formula & functional & remark & ΔH$_{f}$ [eV atom⁻¹] & experiment \\
\hline
bridgmanite (magnesium metasilicate) & LDA & doubtful: it includes the strain energy of another functional's geometry & -3.02 & formation enthalpy = -1445.1 kJ/mol (perovskite, 298.15 K) \\